## SiI(CH3)3 on Mo(110)
rev-vdW-DF2 results
remark: this method missed its lab check on binding energies
free energy of adsorption with harmonic vibrational contributions at 200 °C and 10 Pa: 0.09 eV
free energy of adsorption with harmonic vibrational contributions at 300 °C and 10 Pa: 0.33 eV
free energy of adsorption with harmonic vibrational contributions at 400 °C and 10 Pa: 0.57 eV

## wurtzite AlN doped with 4.17% Gd on the cation sites, 0 GPa, Al46Gd2N48 quasirandom supercell, single configuration
HSE06 hybrid DFT results
remark: the same calculation in r2SCAN+rVV10 missed its lab check
ε∞,⊥: 4.28
high-frequency dielectric constant parallel to the c axis: 4.44

## (001)-oriented polar orthorhombic Hf0.5Zr0.5O2 film (space group Pca2_1) between two short-circuited VN(110) electrodes, 8 cation planes thick, ordered alloy, rock-salt VN strained to fit the film, single domain, polarization counted from cubic fluorite, at the interface that the polarization points toward
r2SCAN+rVV10 results
remark: not checked against measurements; the electrode is strained by up to 6.4%; an electrode reconstructed; an interface reacted; the film reconstructed here
distance between the film's outermost cation plane and the first electrode plane: 1.97 Å
Δz_buckling (first electrode layer): 0.84 Å
areal Bader charge density of the nearer half of the electrode: -1.04 e/nm²
average Bader charge of the film's outermost O atoms: -1.30 e
maximum vertical offset Δz of the film's O from its outermost cations (positive toward the electrode): 0.97 Å

## H-passivated Si(100)-2×1 with each dimer atom bonded to one H, acetylacetone (enol) adsorbed, lateral cell area: 1.18 nm²
r2SCAN+rVV10 results
adsorption-induced change in cell dipole moment, positive with the positive end outward: 0.57 e Å
shift in the adsorption energy due to zero-point vibrations: 0.03 eV
entropy of adsorption in the harmonic approximation at 250 °C and 1 bar: -168 J/(mol K)

## monoclinic (P21/c) HfO2 with Nd on 12.5% of the cation sites and compensating vacancies on 3.12% of the O sites, stress-free, one quasi-random Hf28Nd4O62 cell
r2SCAN+rVV10 results
mean Born dynamical charge of Nd: 4.10 e
mean Born dynamical charge of Hf: 5.08 e
mean Born dynamical charge of O: -2.56 e

## C (Fd-3m), F on C's site, charge -1, spin 1, about C3v symmetry, nucleus: C with 3 C at 1.46 to 1.48 Å, with the most spin, mean of 3 alike
HSE06 hybrid DFT results
A_iso(¹³C): 79.0 MHz
¹³C anisotropic hyperfine parameter b (A∥ = a + 2b): 29.8 MHz
integrated spin magnetization in the atom's Voronoi volume: 0.499 electrons
atomic s spin population ρs (PAW sphere): 0.032 electrons
p-projected spin magnetization within the atom's PAW sphere: 0.323 electrons

## wurtzite Al0.75Sc0.25N with B on 4.17% of the cation sites, stress-free, one quasi-random Al34Sc12B2N48 cell, uniform polarization reversal through the layered hexagonal structure
r2SCAN+rVV10 results
remark: not checked against measurements
polarization reversal barrier: 127.7 meV per formula unit
ΔE(reversed − initial), same dopant site occupancy: 0.7 meV per formula unit

## wurtzite ZnO doped with 25% Be on the cation sites, zero stress, single Zn36Be12O48 SQS, monodomain state
r2SCAN+rVV10 results
remark: not checked against measurements
elastic tensor component C11: 245 GPa
elastic tensor component C12: 134 GPa
elastic tensor component C13: 116 GPa
elastic tensor component C33: 252 GPa
elastic tensor component C44: 51 GPa

## GaN(0001) with 75% of the surface Ga atoms terminated by OH and 25% by H2O, etch step *Ga + *OH + HCl(g) → *Ga-Cl + H2O(g) (HCl turning OH into H2O), lateral cell area of 1.05 nm²
RPBE//r2SCAN+rVV10 results
remark: not checked against measurements; other bonds change too; the polar slab has an unscreened field; the surface is metastable, as it has a lower form
reaction energy at infinite separation of both reactants and products: -0.07 eV
E(adsorbed products) − E(separated reactants): 0.31 eV

## amorphous InGaZnO4, Zn atom (bonded to 3 O and 1 H; to 4 O without the defect; 1.75 Å from the defect) at an O vacancy holding one H (charge -1; as H on metal; the missing O was bonded to 1 In and 3 Zn; nearest metals Zn at 1.7 Å, Zn at 1.9 Å, Zn at 2.6 Å, In at 3.1 Å and Ga at 3.3 Å)
r2SCAN meta-GGA results
remark: not checked against measurements; a learned potential made the glass; metals trap two of the electrons, and in HSE06 such forms are almost never as stable as charge +1; without the cell's charged background, about 0.2 eV higher per unit of positive charge; with the core hole its sign may differ
initial-state contribution to the Zn 1s binding energy shift from the average over Zn atoms in the defect-free film: 0.44 eV
initial-state Zn 1s core-level shift (CLS) from the same atom's binding energy in the pristine structure: 0.49 eV

## Ge(100)-(2×1) with one OH and one H on each dimer (OH all on the same side of the row) and adsorbed NH3, intact molecule, surface coverage 0.78 nm^-2
r2SCAN+rVV10 results
surface distortion energy: 0.12 eV
adsorbate deformation energy: 0.00 eV
adsorbate-surface interaction energy E_int at the adsorbed geometry: -0.80 eV
nonlocal vdW term of the adsorption energy: -0.12 eV
ZPE change on adsorption: 0.09 eV
highest harmonic wavenumber of the adsorbate: 3576 1/cm

## polar Pca2₁ orthorhombic Hf0.5Zr0.5O2, ε = -1% (biaxial), (001) film, Hf16Zr16O64 SQS supercell, uniform P reversal, oxygen moving across the cation planes via a Pbcm structure
GGA-PBEsol results
remark: the same calculation in r2SCAN+rVV10 missed its lab check; real films switch at far lower fields
Ec,int from the path's maximum slope, forward direction: 16.5 MV/cm
intrinsic switching field from the maximum slope of the energy path, backward: 16.5 MV/cm

## gaseous NbCl2, name: niobium dichloride
ωB97M-V//ωB97X-D3(BJ) results
remark: a ground state's spin is unsure
energy of the optimised anion relative to the vertically formed anion: -0.07 eV

## Si2N2O (Cmc21), O on N's site next to interstitial H, charge -1, spin 1/2, about C1 symmetry, nucleus: O with 2 Si at 1.66 to 1.76 Å, 1.76 Å from the atom with the most spin
r2SCAN on HSE06 geometries results
remark: this charge is never the stable one
nuclear quadrupole coupling constant of ¹⁷O: 3.34 MHz
integrated spin magnetization in the atom's Voronoi volume: 0.192 electrons

## clean Ru(0001), ordered monolayer of the phosphonic acid C8H19O3P (R-PO(OH)2 → RPO3H* + ½ H2, R = octyl), 4.54 × 10¹⁴ molecules/cm², 2 per cell
BEEF-vdW on rev-vdW-DF2 geometries results
remark: this kind of calculation missed its lab check; such changes were mostly too negative
ΔΦ: -2.49 eV

## gaseous Ir(OH)2, name: dihydroxoiridium
ωB97X-D3(BJ) results
remark: a ground state's spin is unsure
ZPE: 0.703 eV
lowest harmonic vibrational frequency: 38 1/cm
highest harmonic frequency: 3868 1/cm

## gaseous Cu(C2H4)⁺, cation of: (ethylene)copper
ωB97M-V//ωB97X-D3(BJ) results
lowest-energy spin multiplicity: 1

## gas-phase dissociative ionization e⁻ + MoCl2(NMe2) → MoCl(NMe2)⁺ + Cl + 2 e⁻
CCSD(T)//ωB97X-D3(BJ) results
remark: not checked against measurements
thermodynamic threshold energy at 0 K: 11.17 eV

## unsupported single-layer h-BN containing one B monovacancy (V_B) with a single C atom on it
rev-vdW-DF2 on r2SCAN+rVV10 geometries results
remark: r2SCAN+rVV10 missed the one such barrier measured; partly strain, at r2SCAN+rVV10's lattice constant
TS energy for crossing the sheet (free-atom reference): -13.57 eV

## amorphous InGaZnO_x (In/Ga/Zn molar ratio 2/1/1), O atom (bonded to 1 In, 2 Ga and 1 Zn; 3.65 Å from the defect) at interstitial H (charge -1; as a hydroxyl; nearest metals Ga at 2.4 Å, Ga at 2.7 Å, In at 2.7 Å, Ga at 2.8 Å and Ga at 3.1 Å)
r2SCAN meta-GGA results
remark: such values missed their lab check; a learned potential made the glass; the structure isn't a minimum in HSE06; it may ionize in a larger cell; metals trap two of the electrons, and in HSE06 such forms are almost never as stable as charge +1
NQCC C_Q for ¹⁷O: -1.94 MHz
asymmetry parameter η of the electric field gradient tensor: 0.85

## (O2)_i in a-InGaO (In:Ga = 3:1), site by a void, relaxed structure for q = 0: triplet O2, zero metal coordination on each O
DD-PBE0 results
remark: a learned potential made the glass; not checked against measurements, and a related check on crystals missed; one site in one model
U_eff: 0.11 eV

## α-Al2O3 (R-3c), F on O's site next to a vacancy of O, in its lowest form at each charge
DD-r2SCAN results
remark: not checked against measurements
trace of the relaxation volume tensor for q = +1, EF at the VBM: 0.4 Å3
defect relaxation volume in charge state +1 at EF = E_CBM: 8.4 Å3
biaxial strain coefficient of the formation energy ((001) plane, tensile strain positive) in charge state +1, Fermi energy at the valence-band maximum: 74 meV/%
strain derivative of the defect formation energy for uniaxial stress along [100] (tensile strain positive), charge state +1, EF at the VBM, minimum over defect orientations: 10 meV/%
maximum strain derivative of the defect formation energy over orientations, uniaxial tension along [100], charge state +1, Fermi level at the VBM: 51 meV/%

## gas-phase ion-pair formation e⁻ + TiCpBr3 → TiCpBr2⁺ + Br⁻ + e⁻
PBE0-D3(BJ)//ωB97X-D3(BJ) results
remark: not checked against measurements
thermodynamic threshold energy at 0 K: 7.31 eV

## zinc-blende ZnSe (F-43m), substitutional arsenic on the zinc site
DD-RSH-CAM results
(+2/+1) level relative to the valence band maximum: 0.49 eV
(+2/+1) level's depth below the conduction band minimum: 2.59 eV
(+1/0) level relative to the valence band maximum: 1.99 eV
(+1/0) level's depth below the conduction band minimum: 1.09 eV
(0/-1) level relative to the valence band maximum: 2.55 eV
(0/-1) level's depth below the conduction band minimum: 0.53 eV
experiment: ZnSe (F-43m): defect level above the valence band = 110 meV (for As, acceptor), defect level above the valence band = 110 meV (for As, acceptor, approximate value)

## polar orthorhombic HfO2 (space group Pca2_1) with 12.5% of the cations replaced by Sc and 12.5% by Nb, 0 GPa, Hf24Sc4Nb4O64 quasirandom supercell, single configuration
DFT-LDA results
remark: not checked against measurements
a lattice parameter: 5.164 Å
b lattice parameter: 4.951 Å
lattice parameter c: 4.979 Å

## gaseous MoO(OEt), name: ethoxooxomolybdenum
ωB97X-D3(BJ) results
ZPE: 1.999 eV

## interstitial H in the Si3N4/Si(001) interface region, Δz = 0.5 Å into Si from interface 1, 1 N bonded in the +1 state, 1 Si in the -1 state
HISS results
remark: one site in one model; a metastable level in HSE06; the H stays a proton, with its electrons on the stack's own atoms; its depth differs with its charge; the same calculation in HSE06 missed its lab check
ε(+1/0) − E_VBM, Si: 1.32 eV
ε(0/-1) − E_VBM, Si: 0.94 eV

## clean Ir(111), C atom (bonded to H and 2 C, and to Ir of the surface; one of 6 alike) of intact adsorbed benzene, 0.98 nm⁻² coverage
r2SCAN+rVV10 results
C-H bond distance: 1.09 Å
length of the shortest carbon–carbon bond: 1.43 Å
upper end of the C–C bond-length range: 1.47 Å
C–Ir(surf) bond length: 2.19 Å
Δz above the uppermost heavy atom of the adsorbate-free surface: 2.2 Å

## amorphous InGaZnO_x (In/Ga/Zn molar ratio 4/2/3), O atom (neighbours Zn at 1.90 Å (which has 4 O), In at 2.12 Å (5 O), In at 2.15 Å (5 O); 2.33 Å from the defect) at interstitial H (charge 0; as H on metal; nearest metals Zn at 1.7 Å, In at 2.4 Å, Zn at 3.0 Å, In at 3.2 Å and Zn at 3.2 Å)
LAK on r2SCAN geometries results
remark: a learned potential made the glass; the structure isn't a minimum in HSE06; this form is never the stable one in HSE06
s contribution to the local spin moment in the PAW sphere: 0.007 electrons
p-projected spin density integrated over the atomic PAW sphere: 0.147 electrons

## dissociative electron capture by Ni(O2CH) to form Ni + O2CH⁻ in the gas phase
B2GP-PLYP-D3(BJ)//ωB97X-D3(BJ) results
remark: not checked against measurements
thermodynamic threshold energy at 0 K: 0.61 eV

## β-Ga2O3 (C2/m), Mg on Ga's site next to interstitial H, charge +1, spin 1/2, on the Ga site with 6 O at a mean 2.00 Å, about C1 symmetry, nucleus: H with 1 O at 0.98 Å, part of the defect, 3.62 Å from the atom with the most spin
PBEsol on HSE06 geometries results
A_iso(¹H): 0.04 MHz
electron–nuclear dipolar coupling A_dip of ¹H (A∥ = A_iso + 2A_dip): 0.92 MHz
integrated spin magnetization in the atom's Voronoi volume: 0.000 electrons

## F–Sr pair (neutral atoms, isolated), vs. Ecm, classical scattering on the repulsive part of V(r), lowest state found
scalar-relativistic ωB97M-V results
remark: not checked against measurements
momentum-transfer cross section at 100 eV: 2.77 Å²
momentum-transfer cross section at 300 eV: 1.68 Å²
momentum-transfer cross section at 1000 eV: 0.826 Å²
momentum-transfer cross section at 3000 eV: 0.369 Å²